Calculated properties

- HfZrO4 (Pc, monoclinic), Cu_{Hf}, total magnetic moment 3 μB for q = +2 and 4 μB for q = +1, metastable configuration at q = +2: HISS (remark: the same atoms are lower as another defect; may be a broken-symmetry spin state; one charge is never the lowest (negative U); the spin is unsure) generalized coordinate change ΔQ, charge states +2/+1 3.45 amu^½ Å, largest atom displacement on changing charge state, +2/+1 0.17 Å
- β-Si3N4, As_{Si}, spin magnetic moments of 1 and 0 μB in charge states -2 and -3, respectively: DD-r²SCAN (remark: it has rearranged away from the named sites; one charge is never the lowest (negative U)) generalized coordinate change ΔQ, charge states -2/-3 2.72 amu^½ Å, largest atom displacement on changing charge state, -2/-3 0.26 Å
- corundum (Al2O3), H_{i}, spin magnetic moments of 1 and 0 μB in charge states 0 and -1, respectively: HISS (remark: one charge is never the lowest (negative U)) generalized coordinate change ΔQ, charge states 0/-1 2.64 amu^½ Å, largest atom displacement on changing charge state, 0/-1 0.30 Å
- wurtzite GaN, K_{Ga}, spin magnetic moments of 2 and 1 μB in charge states 0 and -1, respectively: HISS (remark: the spin is unsure) generalized coordinate change ΔQ, charge states 0/-1 2.15 amu^½ Å, largest atom displacement on changing charge state, 0/-1 0.16 Å